First-principles data

Calculations on CuV(PO4)2 (P21/m) with HSE06 yield a computed direct gap Eg^dir of 2.74 eV.
Calculations on Ni(NO3)2 (P-1) with r2SCAN+U+rVV10 yield a shear modulus G of 19 GPa and an elastic modulus of 47 GPa.
With r2SCAN, we obtain for a (110)-oriented surface of FeSb2 (I4/mcm) a surface energy per unit area of 0.28 J/m2.
With r2SCAN, we obtain for LaCuTe2 (P21/c) an electronic contribution to the dielectric constant from r2SCAN of 11.70.